First-principles data

ordered Si0.5Ge0.25Sn0.25 in Pmm2, +0.75% biaxial strain in the (001) plane; PET-OMAD-S (machine-learned potential) (remark: without LO-TO splitting); highest zone-center phonon 443 cm-1
hexagonal La2O2S in P-3m1, at 8 GPa; PBEsol (remark: without LO-TO splitting); highest zone-center phonon 423 cm-1
ordered In0.5Al0.5P in P-4m2, -2.4% uniaxial strain along [100]; PBEsol (remark: without LO-TO splitting); highest zone-center phonon 423 cm-1
PdAuSiSb in P3m1; PBEsol (remark: without LO-TO splitting); highest zone-center phonon 210 cm-1